First-principles data

| formula | symmetry | system | method | result |
|---|---|---|---|---|
| AgGaSe₂O₈ | C2/m | on the lattice of AgAlSe2O8 | DD-PBE0 | computed smallest direct gap 4.597 eV |
| Li₂GaBSe₄ | I4̄ | on the lattice of Li2GaBS4 | PBEsol0 | computed electronic band gap 3.4 eV |